Computed values

Within DFT-PBEsol, the band of the O-H stretch of weakly hydrogen-bonded OH bonded to Si (the lower in wavenumber of 2 such; 2 modes per cell) at the reacting site after the step O-SiMe3* + AlCl3 → O-AlCl2* + SiMe3Cl (earlier: SiMe3(NMe2) binds at O-H and loses NMe2 as HNMe2) on low-cristobalite SiO2(101) (single-silanol coverage: 4.9 nm⁻²) (1.6 nm² cell) (remark: the product may have lower forms) is found to have an average bond length for the stretching mode of 0.986 Å.